Computed values

DFT-PBEsol gives Mg3 Se7 Zn4 (R3m) a reciprocal of the direction-averaged inverse hole effective mass of 0.357 m_0, an isotropic shear modulus μ (Hill approximation) of 20.67 GPa, an E<sub>Hill</sub> of 55.26 GPa, a C<sub>11</sub> of 90.45 GPa and a C<sub>12</sub> of 41.01 GPa. DFT (LDA) gives Sn2PtS4Se2 (C2/m) a reciprocal of the direction-averaged inverse hole effective mass of 0.445 m_0. DFT-PBEsol predicts that Cd1 Li2 S1 Te1 (P3m1) (under biaxial strain of +4.5% in the (0001) plane) (remark: doubtful: two programs disagree under PBEsol) has a reciprocal of the direction-averaged inverse hole effective mass of 2.585 m_0. HLE17 predicts that Cd1 Cl6 Cs1 Ir1 (P312) (remark: doubtful) has a reciprocal of the direction-averaged inverse hole effective mass of 4.070 m_0. SOGGA predicts that Ba1 Nb1 O6 Sc1 Sn1 (R3m) (remark: doubtful) has a reciprocal of the direction-averaged inverse hole effective mass of 1.110 m_0. TASK predicts that S1 Sb4 Se3 Te2 (R3m) (under biaxial strain of -3% in the (0001) plane) has a reciprocal of the direction-averaged inverse hole effective mass of 0.882 m_0. DFT-PBEsol gives As2 Cu1 K4 Rb1 (R-3m) (remark: doubtful) a reciprocal of the direction-averaged inverse hole effective mass of 1.011 m_0. WC predicts that cesium hydride (Pm-3m) (under biaxial strain of +1% in the (111) plane) has a reciprocal of the direction-averaged inverse hole effective mass of 0.413 m_0. DFT (LDA) gives carbon ditelluride (Pbcn) (under biaxial strain of -0.8% in the (001) plane) a reciprocal of the direction-averaged inverse hole effective mass of 0.457 m_0. mTASK predicts that C<sub>20</sub>H<sub>17</sub>N<sub>3</sub>O<sub>3</sub> (P1) (pressurized to 0.5 GPa) (remark: doubtful) has a reciprocal of the direction-averaged inverse hole effective mass of 5.870 m_0. mBEEF predicts that Hf1 S4 Sr2 (Pbam) has a reciprocal of the direction-averaged inverse hole effective mass of 0.699 m_0. r²SCAN+rVV10 predicts that C<sub>4</sub>H<sub>9</sub>N<sub>7</sub> (P2<sub>1</sub>/m) (pressurized to 6 GPa) (remark: doubtful) has a reciprocal of the direction-averaged inverse hole effective mass of 5.094 m_0. r²SCAN+rVV10 predicts that B1 C5 Cl2 Mn1 O5 (Fdd2) (pressurized to 3 GPa) (remark: doubtful) has a reciprocal of the direction-averaged inverse hole effective mass of 6.274 m_0. DFT-r2SCAN gives Ca2 Cu2 La1 Lu1 Se6 (Pm) (remark: doubtful) a reciprocal of the direction-averaged inverse hole effective mass of 0.912 m_0. DFT-PBEsol predicts that Mg2C3 (Pnnm) (at 6 GPa) has a reciprocal of the direction-averaged inverse hole effective mass of 1.194 m_0 and a median photon energy hν for optical transitions of 4.694 eV. GAM gives copper(I) dicyanamide (Pnma) (remark: doubtful) a reciprocal of the direction-averaged inverse hole effective mass of 1.232 m_0. rev-vdW-DF2 gives Al3 Ga5 S3 Se5 (P3m1) (pressurized to 6 GPa) a reciprocal of the direction-averaged inverse hole effective mass of 0.362 m_0. HSE06+D3 gives C<sub>14</sub>H<sub>8</sub>Fe<sub>2</sub>N<sub>6</sub>O<sub>4</sub>S<sub>4</sub> (P-1) (pressurized to 4 GPa) a reciprocal of the direction-averaged inverse hole effective mass of 1.768 m_0 and a maximum atom-resolved spin moment of 3.209 μB. SCAN+rVV10 predicts that 3R-InAgO<sub>2</sub> has a reciprocal of the direction-averaged inverse hole effective mass of 1.261 m_0. DFT-HSE06 predicts that MgLa2GeO6 (R-3) (remark: doubtful) has a reciprocal of the direction-averaged inverse hole effective mass of 1.571 m_0. PBEsol+SOC predicts that LiNbO3-type ZnGeO3 (R3c) has a reciprocal of the direction-averaged inverse hole effective mass of 2.383 m_0. r²SCAN+D3(BJ) gives C<sub>4</sub>H<sub>20</sub>Cl<sub>6</sub>Ir<sub>2</sub>O<sub>6</sub> (P-1) (under biaxial strain of +0.8% in the (001) plane) (remark: doubtful) a reciprocal of the direction-averaged inverse hole effective mass of 7.301 m_0. rVV10 predicts that C<sub>28</sub>H<sub>24</sub>N<sub>2</sub>O<sub>4</sub>Te<sub>4</sub> (P-1) (remark: doubtful) has a reciprocal of the direction-averaged inverse hole effective mass of 1.538 m_0. LAK predicts that Cl3 In2 Na1 (Immm) has a reciprocal of the direction-averaged inverse hole effective mass of 0.699 m_0.